## Sn<sub>2</sub>Ge<sub>13</sub>Si (No. 156), +1.8% shear strain between [0001] and [11-20]
DFT (PBEsol) results
elastic strain energy: 0.870 meV per atom
shear stress: 0.644 GPa

## zirconium triselenide (No. 11), +2% biaxial strain in the (001) plane
GFN1-xTB (tight binding) results
elastic strain energy: 6.219 meV per atom
average in-plane stress (tensile positive): 2.197 GPa